Computed values

monoclinic Bi$_7$MoSb$_{24}$S$_{48}$ (Cm) was studied in r2SCAN+rVV10 (remark: the magnetic order is undecided), where its maximum magnetic moment on an individual atom equals 1.86 μ_B, its saturation magnetization equals 0.02 T and its FM stabilisation energy against the most favourable competing order equals 0.0 meV per magnetic atom.